| Formula | System | Theory | Remark | E_mix (reference: BiVC2 and PVC2 sheets of the same type) [meV per atom] |
|---|---|---|---|---|
| Bi2PV3C6 | two-dimensional crystal | HSEsol | doubtful: it includes the strain energy of another functional's geometry | -81.50 |